First-principles data

1. In-terminated InAs(001)/HfO2 heterostructure, In atom (bonded to 1 H at 1.76 Å, 1 O at 2.24 Å and 2 As at 2.57 to 2.63 Å; 1.0 Å into the InAs from the interface) in a stack: HSE06 (remark: one small model of the interface) intrinsic-atomic-orbital (IAO) charge of In (ground state) 0.50 e
2. amorphous SiO2 on an amorphous InGaZnO4 substrate, In atom (bonded to 5 O at 1.99 to 2.34 Å; 2.9 Å from the defect's centre; 0.5 Å into the amorphous SiO2 from the interface) at an O vacancy with added Cl (charge +1; 0.6 Å into the amorphous InGaZnO4 from the interface) in a stack: HSE06 (remark: one small model of the interface; includes a wider rearrangement of the stack) intrinsic-atomic-orbital (IAO) charge of In (ground state) 1.28 e
3. amorphous Al2O3 on an amorphous InGaZnO4 substrate, In atom (bonded to 4 O at 2.08 to 2.16 Å and 1 F at 2.30 Å; bonded to the added F; 0.6 Å into the amorphous Al2O3 from the interface) at an O vacancy with added F (charge +1; 2.3 Å into the amorphous Al2O3 from the interface) in a stack: HSE06 (remark: one small model of the interface) intrinsic-atomic-orbital (IAO) charge of In (ground state) 1.33 e